Computed values

| Crystal | Symmetry | System | Theory | Remark | Result |
|---|---|---|---|---|---|
| Sn2HfTiO6 | Amm2 | - | r2SCAN | doubtful | conduction-band effective mass 1.12 mₑ |
| La₂MgO₆W | R3̄, rhombohedral | - | LDA | - | density of states N(E) averaged over approximately EF ± 0.2 eV 0.438 states/eV per atom |
| MoN₃W₂ | Amm2, orthorhombic | -3% (010) biaxial strain | MACE-MPA-0 (machine-learned potential) | - | elastic strain energy 49.66 meV/atom; average in-plane stress (tensile positive) -28.13 GPa |
| Si₂Sn | Imm2, orthorhombic | shear strain of +2.25% between the [010] and [001] directions | r2SCAN | - | calculated direct band gap 0.853 eV |